crystal	system	functional	remark	equilibrium charge state at E_F = E_VBM of Si [e]	q at E_F = E_CBM of Si [e]
P_Si–H complex near the Si(001)/SiO2 interface	Si side of interface 1, d = 7.8 Å	TASK	one site in one model; shallow levels aren't counted; the passivant doesn't stay bonded at the defect	2	0.00